First-principles data

At the r2SCAN level, Sr2Ir2Al [Immm] shows a main component V$_{zz}$ of the EFG tensor at Ir of -31.0 ×10²¹ V/m² and a η$_{Q}$(Ir) of 0.27. According to r2SCAN with hybrid band edges, amorphous Ti1O1.22N0.52 on GaN (remark: a learned potential made the glass; this method failed a lab check: barrier for electrons) has a conduction band offset (Ti$_{1}$O$_{1.22}$N$_{0.52}$ relative to GaN) of 0.073 eV. At the r2SCAN level, Ca$_{6}$ON$_{2}$F$_{3}$ [C2/m] shows an O 2p PDOS per atom integrated over occupied states of 5.4, a centroid of the occupied O 2p PDOS (E$_{VBM}$ = 0) of -4.59 eV, a N 2p PDOS per atom integrated over occupied states of 4.9, a centroid of the occupied N 2p PDOS (E$_{VBM}$ = 0) of -2.34 eV, a F 2p PDOS per atom integrated over occupied states of 5.8 and a centroid of the occupied F 2p PDOS (E$_{VBM}$ = 0) of -7.64 eV. According to r2SCAN + SOC, Mn$_{2}$Ni [I4$_{1}$/amd] has a MAE density of -0.32 MJ/m³ and a magnetocrystalline anisotropy energy of -0.038 meV per magnetic atom. According to r2SCAN with HSE06 band edges, a F-on-O substitution ($\mathrm{F_{O}}$) in La$_{2}$AgP$_{2}$O [C2/m] (under the most favorable growth conditions for the defect) (remark: further charges may be stable) has a defect formation energy ΔH$_{D}$,q (q = +1, E$_{F}$ = E$_{V}$) of 0.23 eV. According to r2SCAN with HSE06 band edges, an Al-on-Ti substitution ($\mathrm{Al_{Ti}}$) in layered perovskite Ca$_{3}$Ti$_{2}$O$_{7}$ (under the most favorable growth conditions for the defect) has a formation energy with the Fermi level at midgap of 0.21 eV. At the r2SCAN+rVV10 level, ordered Hg$_{0.5}$Cd$_{0.5}$S [Pna2$_{1}$] shows a main component V$_{zz}$ of the EFG tensor at Hg of -0.63 ×10²¹ V/m², a η$_{Q}$(Hg) of 0.71, a modulus of the mercury nuclear quadrupole coupling e²Qq/h of 5.92 MHz and a highest ν$_{NQR}$(Hg) of 3.20 MHz. At the r2SCAN+rVV10 level, P4$_{1}$2$_{1}$2 Ti$_{5}$Si$_{4}$(001)/P6$_{3}$/mmc AuSn(10$\bar{1}$1) (remark: the work of separation and contact potential missed their lab checks) shows a contact potential difference Φ(Ti$_{5}$Si$_{4}$) − Φ(AuSn) of -0.77 eV. According to r2SCAN + SOC, holes in 10H-silicon carbide [P3m1] has a peak τ-scaled power factor σS²/τ at 300 K of 11 ×10¹⁰ W/(m K² s) and a peak τ-scaled power factor σS²/τ at 600 K of 29 ×10¹⁰ W/(m K² s). At the r2SCAN level, Na$_{2}$ZnSi$_{2}$O$_{6}$ [Fdd2] (remark: signs depend on the cell's orientation) shows a second-order nonlinear coefficient d$_{33}$ of 0.19 pm/V, a second-order nonlinear coefficient d$_{31}$ of -0.17 pm/V and a second-order nonlinear coefficient d$_{32}$ of 0.05 pm/V. At the HSE06 + SOC level, holes in Ag$_{3}$AsSe$_{4}$ [I$\bar{4}$2m] shows a maximum S²σ/τ at 300 K for abs(S) ≥ 100 μV/K of 11 ×10¹⁰ W/(m K² s). According to r2SCAN + SOC, MnAlF5 [Immm] has a MAE density of 0.029 MJ/m³ and a magnetocrystalline anisotropy energy of 0.015 meV per magnetic atom. At the r2SCAN level, a neutral vacant Mg site ($\mathrm{Vac_{Mg}}$) in Ca$_{2}$MgO$_{3}$ [P$\bar{3}$m1] (Mg-rich conditions) (remark: ends as Ca on Mg's site beside a vacancy of Ca) shows a defect formation enthalpy ΔH$_{f}$ of 7.98 eV. At the r2SCAN level, La2IrSn2 [C2/m] shows a main component V$_{zz}$ of the EFG tensor at Ir of 31.8 ×10²¹ V/m², a η$_{Q}$(Ir) of 0.41, a modulus of the iridium nuclear quadrupole coupling e²Qq/h of 628 MHz and a highest ν$_{NQR}$(Ir) of 323 MHz. According to HSE06, the P–Al complex ($\mathrm{P_{Ge}}$–$\mathrm{Al_{Ge}}$) in alpha-quartz germanium oxide has a μ$_{spin}$(q = +1) of 1 Bohr magnetons and a μ$_{spin}$(q = 0) of 0 Bohr magnetons. At the r2SCAN+U level, Ca2MnCrO6 [P-1] shows a μ$_{0M}$ of 0.11 T.